Computed values

At the rev-vdW-DF2 level, CH<sub>3</sub>CH<sub>2</sub>O adsorbed on the Rh(111) surface precovered with 6.0 × 10^14 Cl atoms/cm² (1.01 nm² surface supercell) shows a shortest interfacial O–Rh bond, adsorbate O to surface Rh of 2.11 Å, a C–H bond distance in the adsorbate of 1.10 Å, a C–C bond length in the adsorbate of 1.51 Å and a C–O bond distance in the adsorbate of 1.45 Å.